Simulation summary

| crystal | space group | case | functional | remark | surface energy [J m⁻²] |
|---|---|---|---|---|---|
| Y$_4$Se$_7$ | P$\bar{4}$2m | (201) slab | r²SCAN+rVV10 | - | 0.7 |
| Cu$_8$Ga$_7$SbO$_{16}$ | P1 | ($\bar{1}$11) slab | r2SCAN meta-GGA | perhaps lowered by a distortion | 0.6 |
| NbTe$_3$ | P2$_1$/m | (10$\bar{1}$) slab | r²SCAN+rVV10 | - | 0.1 |
| Cd$_2$SnGeP$_4$ | I$\bar{4}$ | (102) slab | r²SCAN+rVV10 | - | 0.9 |
| Zr$_7$Co$_3$ | P6$_3$mc | (21$\bar{3}$1) slab, spin polarization neglected | r2SCAN meta-GGA | - | 1.9 |
| LiPdSi | P63/mmc | (10-13) surface | r2SCAN meta-GGA | - | 0.8 |
| ZrV$_2$C | Cmmm | (021) slab | r²SCAN+rVV10 | - | 2.4 |
| Rh2FeSn | Fm-3m | (331) surface | r2SCAN meta-GGA | - | 1.5 |
| AsTeSe$_4$ | C2/m | (111) slab | r²SCAN+D3 | - | 0.3 |
| rutile iridium oxide | - | (210) slab | r2SCAN meta-GGA | - | 2.1 |
| PrAuPb | P6$_3$/mmc | (10$\bar{1}$1) slab | r2SCAN meta-GGA | perhaps lowered by a distortion | 0.8 |
| AgCd2GaS4 | P2 | (10-1) surface | r2SCAN meta-GGA | - | 0.5 |
| cadmium gallate spinel | - | (100) slab | r2SCAN meta-GGA | may be polar | 1.6 |
| Sc$_2$In | P6$_3$/mmc | (11$\bar{2}$0) slab | r2SCAN meta-GGA | - | 1.1 |
| N$_2$S$_3$O | Cc | (22$\bar{1}$) slab | r²SCAN+rVV10 | - | 0.1 |
| Ti$_5$N$_2$ | C2/c | (21$\bar{1}$) slab | r2SCAN meta-GGA | - | 2.4 |
| Na$_2$PO$_3$ | C2/m | (110) slab | r2SCAN meta-GGA | - | 0.4 |
| Pd$_4$GaGe | Pnma | (100) slab | r2SCAN meta-GGA | - | 1.4 |
| Hf3NbO | Pm-3m | (310) surface | r2SCAN meta-GGA | - | 2.1 |
| YNiBN | P4/nmm | (001) slab, spin polarization neglected | r²SCAN+rVV10 | - | 1.5 |
| As$_2$TeSe$_2$ | C2/m | (401) slab | r2SCAN meta-GGA | - | 0.1 |
| Cd$_3$Zn$_2$TeSe$_4$ | Imm2 | (010) slab | r2SCAN meta-GGA | - | 0.3 |
| γ-Nb4N3 | I4/mmm | (110) surface | DFT-LDA | - | 2.8 |
| Ag$_2$HfTe$_3$ | C2/m | (60$\bar{1}$) slab | r²SCAN+rVV10 | - | 0.4 |
| K$_4$MgF$_6$ | R$\bar{3}$c | (11$\bar{2}$0) slab | r²SCAN+rVV10 | - | 0.4 |
| CaZn$_{15}$Si$_8$O$_{32}$ | P1 | (010) slab | r2SCAN meta-GGA | - | 0.9 |
| lithium hydrosulfide (LiSH) | Pcca | (001) slab | r²SCAN+rVV10 | - | 0.4 |
| Zr$_5$N$_4$ | I4/m | (310) slab | r2SCAN meta-GGA | - | 1.6 |
| Al$_5$As$_3$Se$_3$ | Pmm2 | (132) slab | r2SCAN meta-GGA | - | 0.7 |
| Fe$_5$CoGe$_6$ | P2/m | (001) slab | r2SCAN meta-GGA | - | 1.3 |
| Pt5ZnAs | P4/mmm | (113) surface | r2SCAN meta-GGA | - | 1.4 |
| aluminum tantalate (AlTaO$_4$) | I4$_1$md | (100) slab | r2SCAN meta-GGA | - | 1.1 |